Simulation summary

With r²SCAN+rVV10, we obtain for one Ne atom in amorphous-phase La2Si2O7 (at one cell's bottleneck, in a ring of 2 La, 3 Si and 5 O atoms, centred 0.88 Å from the nearest atom of the undisturbed glass, closest contact Ne to Si 2.48 Å, at the transition state) (remark: a learned potential made the glass; bonds of the glass change) a neon partial charge from Bader analysis of -0.04 e, a largest shift in position of a host atom of 1.92 Å, an energy cost of deforming the glass of 0.94 eV and a residual network strain energy once the penetrant is removed of 0.12 eV.
With r²SCAN+rVV10, we obtain for one Ne atom in amorphous ZrSiO4 (at one cell's bottleneck, in a ring of 5 Zr and 5 O atoms, centred 1.6 Å from the nearest atom of the undisturbed glass, closest contact Ne to O 2.31 Å, at the transition state) (remark: a learned potential made the glass; bonds of the glass change) a neon partial charge from Bader analysis of -0.04 e, a largest shift in position of a host atom of 0.96 Å, an energy cost of deforming the glass of 0.35 eV and a residual network strain energy once the penetrant is removed of 0.03 eV.
Calculations on one Ne atom in amorphous InGaZnO4 (at one cell's bottleneck, in a ring of 1 Ga, 1 In, 2 Zn and 4 O atoms, centred 1.48 Å from the nearest atom of the undisturbed glass, closest contact Ne to O 2.21 Å, at the transition state) with r²SCAN+rVV10 (remark: a learned potential made the glass; bonds of the glass change) yield a neon partial charge from Bader analysis of -0.06 e, a largest shift in position of a host atom of 2.23 Å, an energy cost of deforming the glass of 1.47 eV and a residual network strain energy once the penetrant is removed of 0.98 eV.